With r²SCAN, we obtain for AuGaHfO3 [No. 14] an atomic volume of 13 A^3/atom.

Calculations on SnIrTeSe6 [No. 162] with r2SCAN+rVV10 yield an atomic volume of 25 A^3/atom.

With r2SCAN+rVV10, we obtain for Ga2TaSe5 [P1] an atomic volume of 24 A^3/atom.

Calculations on PAt3O4 [No. 85] with r2SCAN+rVV10 yield an atomic volume of 24 A^3/atom.